{"formula": "SrCu2GeS4", "sg": "P3_221", "xc": "DFT-r2SCAN", "1D u_rms(Sr) at 0 K [Å]": 0.046, "1D u_rms(Cu) at 0 K [Å]": 0.053, "1D u_rms(Ge) at 0 K [Å]": 0.040, "1D u_rms(S) at 0 K [Å]": 0.052}
{"formula": "rock-salt MgS", "xc": "DFT-r2SCAN", "1D u_rms(Mg) at 0 K [Å]": 0.059, "1D u_rms(S) at 0 K [Å]": 0.050}
{"formula": "Sr4CaO5", "sg": "I4/m", "xc": "DFT-r2SCAN", "1D u_rms(Sr) at 0 K [Å]": 0.038, "1D u_rms(Ca) at 0 K [Å]": 0.048, "1D u_rms(O) at 0 K [Å]": 0.062}
{"formula": "Ni3B", "sg": "Pnma", "xc": "DFT-r2SCAN", "1D u_rms(Ni) at 0 K [Å]": 0.039, "1D u_rms(B) at 0 K [Å]": 0.060}
{"formula": "Na2HgO2", "sg": "I4/mmm", "xc": "DFT-r2SCAN", "1D u_rms(Na) at 0 K [Å]": 0.063, "1D u_rms(Hg) at 0 K [Å]": 0.036, "1D u_rms(O) at 0 K [Å]": 0.063}
{"formula": "La2MnZnAs2O2", "sg": "P-4m2", "xc": "DFT-r2SCAN", "1D u_rms(La) at 0 K [Å]": 0.034, "1D u_rms(Mn) at 0 K [Å]": 0.046, "1D u_rms(Zn) at 0 K [Å]": 0.047, "1D u_rms(As) at 0 K [Å]": 0.042, "1D u_rms(O) at 0 K [Å]": 0.057}
{"formula": "RhVO4", "sg": "Cmcm", "xc": "DFT-r2SCAN", "1D u_rms(Rh) at 0 K [Å]": 0.030, "1D u_rms(V) at 0 K [Å]": 0.036, "1D u_rms(O) at 0 K [Å]": 0.055}
{"formula": "BaNd2ZnS5", "sg": "I4/mcm", "xc": "DFT-r2SCAN", "1D u_rms(Ba) at 0 K [Å]": 0.042, "1D u_rms(Nd) at 0 K [Å]": 0.036, "1D u_rms(Zn) at 0 K [Å]": 0.045, "1D u_rms(S) at 0 K [Å]": 0.055}
{"formula": "AgGaAl4S8", "sg": "P-42m", "xc": "DFT-r2SCAN", "1D u_rms(Ag) at 0 K [Å]": 0.053, "1D u_rms(Ga) at 0 K [Å]": 0.044, "1D u_rms(Al) at 0 K [Å]": 0.053, "1D u_rms(S) at 0 K [Å]": 0.052}
{"formula": "olivine-type Mg2SiS4", "xc": "DFT-r2SCAN", "1D u_rms(Mg) at 0 K [Å]": 0.061, "1D u_rms(Si) at 0 K [Å]": 0.048, "1D u_rms(S) at 0 K [Å]": 0.052}
{"formula": "tavorite LiFe(PO4)(OH)", "xc": "r2SCAN+U", "1D u_rms(Li) at 0 K [Å]": 0.088, "1D u_rms(Fe) at 0 K [Å]": 0.039, "1D u_rms(H) at 0 K [Å]": 0.128, "1D u_rms(P) at 0 K [Å]": 0.039, "1D u_rms(O) at 0 K [Å]": 0.057}
{"formula": "perovskite CuSeO3", "sg": "Pnma", "xc": "DFT-r2SCAN", "1D u_rms(Cu) at 0 K [Å]": 0.044, "1D u_rms(Se) at 0 K [Å]": 0.037, "1D u_rms(O) at 0 K [Å]": 0.058}
{"formula": "Al(TeO3)F", "sg": "P2_1/c", "xc": "DFT-r2SCAN", "1D u_rms(Al) at 0 K [Å]": 0.044, "1D u_rms(Te) at 0 K [Å]": 0.032, "1D u_rms(O) at 0 K [Å]": 0.056, "1D u_rms(F) at 0 K [Å]": 0.055}
{"formula": "iridarsenite (IrAs2)", "sg": "P2_1/c", "xc": "DFT-r2SCAN", "1D u_rms(Ir) at 0 K [Å]": 0.025, "1D u_rms(As) at 0 K [Å]": 0.034}
{"formula": "NiSeO4", "sg": "Cmcm", "xc": "r2SCAN+U", "1D u_rms(Ni) at 0 K [Å]": 0.041, "1D u_rms(Se) at 0 K [Å]": 0.034, "1D u_rms(O) at 0 K [Å]": 0.057}
{"formula": "ZnNiF6", "sg": "R-3", "xc": "r2SCAN+U", "1D u_rms(Zn) at 0 K [Å]": 0.042, "1D u_rms(Ni) at 0 K [Å]": 0.036, "1D u_rms(F) at 0 K [Å]": 0.061}